Simulation summary

Task: estimate the DFT-r2SCAN result for a substitutional molybdenum impurity at the vanadium site in strontium magnesium vanadium oxide Sr3MgV2O9 [P-3m1] (1-in-6 replacement).
Answer: substitution energy 1.10 eV

Task: estimate the DFT-PBEsol result for the cadmium mercury selenide Cd3HgSe4 [Cm].
Answer: calculated band gap Eg 0.00 eV

Task: estimate the vdW-DF3-opt2 result for NbRhCuIn [F-43m] (remark: doubtful: it includes the strain energy of another functional's geometry).
Answer: ΔHf -0.21 eV per atom

Task: estimate the DFT-r2SCAN result for a substitutional boron impurity at the oxygen site in anti-ThCr2Si2-type La2BiO2 (1-in-10 replacement).
Answer: c-axis length 13.57 Å and relative change in volume per atom -0.103 %

Q: What does DFT-HSE06 give for the scandium selenide Sc2Se3 [P21/m]?
A: The calculated smallest valence-to-conduction band gap at the same k-point is 1.903 eV.
Experiment gives Sc2Se3 (Fddd) a band gap of 2.13 eV.

Q: What does r2SCAN+D3(BJ) give for a substitutional phosphorus impurity at the nitrogen site (site 5 of 8) in zinc nitride ZnN6 [P1] (1-in-24 replacement)?
A: The substitution energy is 0.75 eV.

Q: What does r2SCAN-L give for a (10-11) thin film of magnesium lanthanum arsenide Mg2LaAs2 (about 10 Å thick, orientation given in the ordered crystal's axes, with phosphorus in place of the outermost arsenic)?
A: The electronic density of states near the Fermi level (within about 0.2 eV) is 0.480 states/eV per atom.

Q: What does DFT-HSE06 give for ZnIr2Sn2 intermetallic [P-3m1]?
A: The electronic density of states near the Fermi level (within about 0.2 eV) is 0.295 states/eV per atom.

Q: What does DFT-PBEsol give for a substitutional antimony impurity at the germanium site in A15 Mo3Ge [Pm-3n] (1-in-8 replacement)?
A: The substitution energy is 1.18 eV.

Q: What does DFT-PBEsol give for the (101) facet of platinum palladium germanide Pt4Pd5Ge4 [I4/m] (11.1 Å slab)?
A: The work function φ is 4.97 eV.

Task: estimate the r2SCAN+SOC result for the (100) surface of SrPtGa3 [Cmcm] (9.4 Å film) (remark: doubtful: it includes the strain energy of another functional's geometry).
Answer: E_surf 1.19 J m-2

Task: estimate the DFT-r2SCAN result for a two-dimensional crystal of TiMo2S5Se [Cm] (1L) (remark: doubtful).
Answer: ionization energy 6.14 eV

Q: What does DFT-HSE06 give for the (010) surface of Nb3As2P [Imm2] (15.2 Å film)?
A: The work function φ is 4.75 eV.

Q: What does HSE06+D3(BJ) give for Hf3TiSSe7 [P3m1]?
A: The calculated width of the largest electronic gap close to EF is 0.673 eV and the calculated ε(lowest unoccupied) − ε(highest occupied) is 0.673 eV.

Task: estimate the DFT-r2SCAN result for Fr3RbCu3Ag intermetallic [Fmmm].
Answer: ΔH_mix relative to Fr3RbAg4 (Pmmm) and Fr3RbCu4 (Pmmm) 1.603 meV per atom

Task: estimate the HLE17 result for SmBiO2Br2 [P4mm].
Answer: total magnetic moment per atom 0.83 μB per atom

Task: estimate the HISS result for the (010) facet of copper zinc gallium selenide CuZnGaSe3 [Cm] (5.9 Å slab).
Answer: calculated smallest valence-to-conduction band gap at the same k-point 2.414 eV

Task: estimate the DFT-PBEsol result for Mg3Y2Au2 intermetallic [Cmmm].
Answer: ΔHf -0.50 eV per atom

Q: What does DFT-PBEsol give for the (11-20) surface of CaCuSb [P63/mmc] (4.4 Å film)?
A: The ionization energy is 4.11 eV.

Q: What does DFT-r2SCAN give for Pt2SnSb3 [Pm]?
A: The a-axis length is 5.367 Å, the b lattice parameter is 4.005 Å and the c-axis length is 6.606 Å.

Q: What does DFT-r2SCAN give for a neutral carbon interstitial in zirconium vanadium molybdenum nitride ZrV3Mo2N6 [P3m1] (48 atoms per supercell)?
A: The maximum change in position of a host atom is 0.225 Å.

Task: estimate the SevenNet-0 (machine-learned potential) result for Ta4Al2CN [P-3m1].
Answer: average volume per atom 14.3 A^3/atom

Task: estimate the EAM (force field) result for Fe4Pt4Ni intermetallic [I4/mmm].
Answer: minimum optical phonon frequency ω_min at the Γ point (imaginary modes negative) 67.99 cm^-1

Task: estimate the DFT-PBEsol result for a substitutional zirconium impurity at the lanthanum site in lanthanum oxide LaO2 [Immm] (1-in-10 replacement).
Answer: total spin magnetic moment of the cell 1 μ_B and max. atomic spin moment ms 0.269 μ_B